DFT results

We ran DFT-PBEsol on SnGeC10 (space group P3m1) (remark: without LO-TO splitting) and found that its highest phonon wavenumber at q = 0 (without LO–TO splitting) is 1250 1/cm.

We ran SevenNet-l3i5 (machine-learned potential) on Ga7AlP4As4 (space group R3m) (remark: without LO-TO splitting) and found that its highest phonon wavenumber at q = 0 (without LO–TO splitting) is 418 1/cm.

When AlB2-type VB2 (-1.6% equibiaxial strain in (0001)) is calculated with DFT-r2SCAN (remark: without LO-TO splitting), the highest phonon wavenumber at q = 0 (without LO–TO splitting) is 1000 1/cm.

When VPb (space group P213) is calculated with DFT-HSE06 (remark: without LO-TO splitting), the highest phonon wavenumber at q = 0 (without LO–TO splitting) is 263 1/cm.

We ran PET-OMat-S (machine-learned potential) on CoMn2TiO6 (space group R3) (remark: without LO-TO splitting) and found that its highest phonon wavenumber at q = 0 (without LO–TO splitting) is 637 1/cm.

When SrRh2SiGe (space group I4mm) is calculated with HISS (remark: without LO-TO splitting), the highest phonon wavenumber at q = 0 (without LO–TO splitting) is 357 1/cm.

We ran SevenNet-l3i5 (machine-learned potential) on TiRhCu4 (space group F-43m) (remark: without LO-TO splitting) and found that its highest phonon wavenumber at q = 0 (without LO–TO splitting) is 419 1/cm.

When Mg4ZrTiFe2Rh8 (space group I4/mmm) is calculated with PET-OMat-S (machine-learned potential) (remark: without LO-TO splitting), the highest phonon wavenumber at q = 0 (without LO–TO splitting) is 349 1/cm.

When α-NbO2 (space group I41/a) (at 3 GPa) is calculated with DFT-r2SCAN (remark: without LO-TO splitting), the highest phonon wavenumber at q = 0 (without LO–TO splitting) is 789 1/cm.

We ran DFT-r2SCAN on MoAu (space group Pm-3m) (remark: without LO-TO splitting) and found that its highest phonon wavenumber at q = 0 (without LO–TO splitting) is 110 1/cm.

When USb2O6 (space group P-3m1) is calculated with DFT-PBEsol (remark: without LO-TO splitting), the highest phonon wavenumber at q = 0 (without LO–TO splitting) is 597 1/cm.

We ran MACE-MPA-0 (machine-learned potential) on CuAuAgIn (space group F-43m) (remark: without LO-TO splitting) and found that its highest phonon wavenumber at q = 0 (without LO–TO splitting) is 148 1/cm.

When Ti3Ag2 (space group I4/mmm) is calculated with DFT-HSE06 (remark: without LO-TO splitting), the highest phonon wavenumber at q = 0 (without LO–TO splitting) is 293 1/cm.

We ran MACE-MPA-0 (machine-learned potential) on V3Fe4Ga (space group Pmmm) (remark: without LO-TO splitting) and found that its highest phonon wavenumber at q = 0 (without LO–TO splitting) is 293 1/cm.

We ran MACE-MPA-0 (machine-learned potential) on Ti5Nb (space group P6/mmm) (remark: without LO-TO splitting) and found that its highest phonon wavenumber at q = 0 (without LO–TO splitting) is 212 1/cm.

We ran DFT-HSE06 on Sr5Ag (space group P4/mmm) (remark: without LO-TO splitting) and found that its highest phonon wavenumber at q = 0 (without LO–TO splitting) is 105 1/cm.

We ran PET-OMat-S (machine-learned potential) on Mo4IrRhCu2 (space group P4/mmm) (remark: without LO-TO splitting) and found that its highest phonon wavenumber at q = 0 (without LO–TO splitting) is 220 1/cm.

When UMo2 (space group Cmcm) is calculated with DFT-PBEsol (remark: without LO-TO splitting), the highest phonon wavenumber at q = 0 (without LO–TO splitting) is 296 1/cm.

We ran DFT-PBEsol on CoPt4Zn (space group P4/mmm) (remark: without LO-TO splitting) and found that its highest phonon wavenumber at q = 0 (without LO–TO splitting) is 251 1/cm.

We ran PET-OMat-S (machine-learned potential) on Ti6Ga2P (space group P-62m) (remark: without LO-TO splitting) and found that its highest phonon wavenumber at q = 0 (without LO–TO splitting) is 428 1/cm.

When RbScI4O12 (space group C2) is calculated with MACE-MPA-0 (machine-learned potential) (remark: without LO-TO splitting), the highest phonon wavenumber at q = 0 (without LO–TO splitting) is 786 1/cm.

When La2Pt3ZnSn4 (space group P-4m2) is calculated with SevenNet-l3i5 (machine-learned potential) (remark: without LO-TO splitting), the highest phonon wavenumber at q = 0 (without LO–TO splitting) is 189 1/cm.

We ran SevenNet-0 (machine-learned potential) on Mg2Sc3GaO8 (space group R-3m) (remark: without LO-TO splitting) and found that its highest phonon wavenumber at q = 0 (without LO–TO splitting) is 617 1/cm.

We ran MACE-MPA-0 (machine-learned potential) on Pt2Co4Pd (space group R3m) (remark: without LO-TO splitting) and found that its highest phonon wavenumber at q = 0 (without LO–TO splitting) is 233 1/cm.

We ran rev-vdW-DF2 on t-Se (under uniaxial strain of +3% in the [11-20] direction) (remark: without LO-TO splitting) and found that its highest phonon wavenumber at q = 0 (without LO–TO splitting) is 200 1/cm. Experimentally, unstrained Se (trigonal selenium, P3121) has a highest zone-centre phonon of 237 cm⁻¹ (single crystal, A1, Raman).

We ran DFT (LDA) on CaRh3Si2 (space group P6/mmm) (remark: without LO-TO splitting) and found that its highest phonon wavenumber at q = 0 (without LO–TO splitting) is 434 1/cm.

When ZnFe3S4 (space group P-43m) is calculated with DFT-PBEsol (remark: not the ground state; doubtful; without LO-TO splitting), the highest phonon wavenumber at q = 0 (without LO–TO splitting) is 372 1/cm.

When Al5GaP5As (space group Pmm2) is calculated with SevenNet-l3i5 (machine-learned potential) (remark: without LO-TO splitting), the highest phonon wavenumber at q = 0 (without LO–TO splitting) is 424 1/cm.

When ZrScTi2Ni8Zn4 (space group I4/mmm) is calculated with PET-OMat-S (machine-learned potential) (remark: without LO-TO splitting), the highest phonon wavenumber at q = 0 (without LO–TO splitting) is 257 1/cm.

We ran DFT-HSE06 on LuIrAl (space group P-62m) (remark: without LO-TO splitting) and found that its highest phonon wavenumber at q = 0 (without LO–TO splitting) is 329 1/cm.

When IrCo4Al2 (space group R3m) is calculated with MACE-MPA-0 (machine-learned potential) (remark: without LO-TO splitting), the highest phonon wavenumber at q = 0 (without LO–TO splitting) is 306 1/cm.

When Sn2CdS3 (space group I4/mmm) is calculated with rVV10 (remark: without LO-TO splitting), the highest phonon wavenumber at q = 0 (without LO–TO splitting) is 241 1/cm.